Computed values

YSb3Se6 [P21/m, monoclinic] by r2SCAN with spin–orbit coupling => VB spin splitting 0.00 meV, α (VB spin splitting) 0.00 eV Å, magnitude of the conduction-band spin splitting 0.00 meV, spin-splitting coefficient α for conduction electrons 0.00 eV Å
CsP4N7 [Pnma, orthorhombic] by r2SCAN with spin–orbit coupling => VB spin splitting 0.00 meV, α (VB spin splitting) 0.00 eV Å, magnitude of the conduction-band spin splitting 0.00 meV, spin-splitting coefficient α for conduction electrons 0.00 eV Å
CsHg4I [F-43m, cubic] by r2SCAN with spin–orbit coupling => VB spin splitting 260 meV, magnitude of the conduction-band spin splitting 0.00 meV
C26H36N2O2 [P-1, triclinic] by r2SCAN with spin–orbit coupling => VB spin splitting 0.00 meV, α (VB spin splitting) 0.00 eV Å, magnitude of the conduction-band spin splitting 0.00 meV, spin-splitting coefficient α for conduction electrons 0.00 eV Å
Li3PaSe4 [P2/c, monoclinic] by r2SCAN with spin–orbit coupling => VB spin splitting 0.00 meV, α (VB spin splitting) 0.00 eV Å, magnitude of the conduction-band spin splitting 0.00 meV, spin-splitting coefficient α for conduction electrons 0.00 eV Å
InSbSe3 [Cmc21] by r2SCAN with spin–orbit coupling => VB spin splitting 74 meV, magnitude of the conduction-band spin splitting 86 meV
Ga2Al2As2O9 [Pbam, orthorhombic] by r2SCAN with spin–orbit coupling => VB spin splitting 0.00 meV, α (VB spin splitting) 0.00 eV Å, magnitude of the conduction-band spin splitting 0.00 meV, spin-splitting coefficient α for conduction electrons 0.00 eV Å
Rb2Pb(OH)6 [R-3, rhombohedral] by r2SCAN with spin–orbit coupling => VB spin splitting 0.00 meV, α (VB spin splitting) 0.00 eV Å, magnitude of the conduction-band spin splitting 0.00 meV, spin-splitting coefficient α for conduction electrons 0.00 eV Å
BaPt2Se3 [P41212, tetragonal] by r2SCAN with spin–orbit coupling => VB spin splitting 16 meV, α (VB spin splitting) 0.15 eV Å, magnitude of the conduction-band spin splitting 16 meV
C10H6O4N4 [Fmmm] by r2SCAN with spin–orbit coupling => VB spin splitting 0.00 meV, α (VB spin splitting) 0.00 eV Å, magnitude of the conduction-band spin splitting 0.00 meV, spin-splitting coefficient α for conduction electrons 0.00 eV Å
LiAuO2 [I4122] by r2SCAN with spin–orbit coupling => VB spin splitting 140 meV, magnitude of the conduction-band spin splitting 220 meV
K2Pd3Se4 [Fddd, orthorhombic] by r2SCAN with spin–orbit coupling => VB spin splitting 0.00 meV, α (VB spin splitting) 0.00 eV Å, magnitude of the conduction-band spin splitting 0.00 meV, spin-splitting coefficient α for conduction electrons 0.00 eV Å
Li2BeBr4 [I-42m, tetragonal] by r2SCAN with spin–orbit coupling => VB spin splitting 5 meV, α (VB spin splitting) 0.11 eV Å, magnitude of the conduction-band spin splitting 0.00 meV
Ag4MgF6 [P4/mnc] by r2SCAN with spin–orbit coupling => VB spin splitting 0.00 meV, α (VB spin splitting) 0.00 eV Å, magnitude of the conduction-band spin splitting 0.00 meV, spin-splitting coefficient α for conduction electrons 0.00 eV Å
C6H10N4O [P-1, triclinic] by r2SCAN with spin–orbit coupling => VB spin splitting 0.00 meV, α (VB spin splitting) 0.00 eV Å, magnitude of the conduction-band spin splitting 0.00 meV, spin-splitting coefficient α for conduction electrons 0.00 eV Å
NaScMo2O8 [P-3m1] by r2SCAN with spin–orbit coupling => VB spin splitting 0.00 meV, α (VB spin splitting) 0.00 eV Å, magnitude of the conduction-band spin splitting 0.00 meV, spin-splitting coefficient α for conduction electrons 0.00 eV Å
C6H6I2N2O [P-1, triclinic] by r2SCAN with spin–orbit coupling => VB spin splitting 0.00 meV, α (VB spin splitting) 0.00 eV Å, magnitude of the conduction-band spin splitting 0.00 meV, spin-splitting coefficient α for conduction electrons 0.00 eV Å
CuMg4Al9Si9O36 [P2, monoclinic] by r2SCAN with spin–orbit coupling => VB spin splitting 0.00 meV, magnitude of the conduction-band spin splitting 0.00 meV
RbLaGe(CN2)4 [I-4] by r2SCAN with spin–orbit coupling => VB spin splitting 0.00 meV, magnitude of the conduction-band spin splitting 0.00 meV
Rb2CuIrCl6 [P-3m1, trigonal] by r2SCAN with spin–orbit coupling => VB spin splitting 0.00 meV, α (VB spin splitting) 0.00 eV Å, magnitude of the conduction-band spin splitting 0.00 meV, spin-splitting coefficient α for conduction electrons 0.00 eV Å
Ba3SrNb2O9 [P63/m] by r2SCAN with spin–orbit coupling => VB spin splitting 0.00 meV, α (VB spin splitting) 0.00 eV Å, magnitude of the conduction-band spin splitting 0.00 meV, spin-splitting coefficient α for conduction electrons 0.00 eV Å
Pb(XeF2)3(AsF6)2 [C2/m, monoclinic] by r2SCAN with spin–orbit coupling => VB spin splitting 0.00 meV, α (VB spin splitting) 0.00 eV Å, magnitude of the conduction-band spin splitting 0.00 meV, spin-splitting coefficient α for conduction electrons 0.00 eV Å
Na3La5Cl18 [P-6, hexagonal] by r2SCAN with spin–orbit coupling => VB spin splitting 38 meV, magnitude of the conduction-band spin splitting 0.00 meV
C6H15AgF6N3P [P-1, triclinic] by r2SCAN with spin–orbit coupling => VB spin splitting 0.00 meV, α (VB spin splitting) 0.00 eV Å, magnitude of the conduction-band spin splitting 0.00 meV, spin-splitting coefficient α for conduction electrons 0.00 eV Å
SeOF [P1, triclinic] by r2SCAN with spin–orbit coupling => VB spin splitting 5 meV, α (VB spin splitting) 0.09 eV Å, magnitude of the conduction-band spin splitting 13 meV, spin-splitting coefficient α for conduction electrons 0.20 eV Å
AgRhF4 [C2/c, monoclinic] by r2SCAN with spin–orbit coupling => VB spin splitting 0.00 meV, α (VB spin splitting) 0.00 eV Å, magnitude of the conduction-band spin splitting 0.00 meV, spin-splitting coefficient α for conduction electrons 0.00 eV Å
ordered BiTe0.5S2.5 [Cmcm, orthorhombic] by r2SCAN with spin–orbit coupling => VB spin splitting 0.00 meV, α (VB spin splitting) 0.00 eV Å, magnitude of the conduction-band spin splitting 0.00 meV, spin-splitting coefficient α for conduction electrons 0.00 eV Å
C13H15NO5S [P-1, triclinic] by r2SCAN with spin–orbit coupling => VB spin splitting 0.00 meV, α (VB spin splitting) 0.00 eV Å, magnitude of the conduction-band spin splitting 0.00 meV, spin-splitting coefficient α for conduction electrons 0.00 eV Å
Mg3WO6 [R-3, rhombohedral] by r2SCAN with spin–orbit coupling => VB spin splitting 0.00 meV, α (VB spin splitting) 0.00 eV Å, magnitude of the conduction-band spin splitting 0.00 meV, spin-splitting coefficient α for conduction electrons 0.00 eV Å
CsKCl2F2 [I4mm, tetragonal] by r2SCAN with spin–orbit coupling => VB spin splitting 0.00 meV, magnitude of the conduction-band spin splitting 0.00 meV
TlCaSeCl [R3m, rhombohedral] by r2SCAN with spin–orbit coupling => VB spin splitting 5 meV, α (VB spin splitting) 0.16 eV Å, magnitude of the conduction-band spin splitting 100 meV, spin-splitting coefficient α for conduction electrons 0.52 eV Å
MoO3 [Pnma, orthorhombic] by r2SCAN with spin–orbit coupling => VB spin splitting 0.00 meV, α (VB spin splitting) 0.00 eV Å, magnitude of the conduction-band spin splitting 0.00 meV, spin-splitting coefficient α for conduction electrons 0.00 eV Å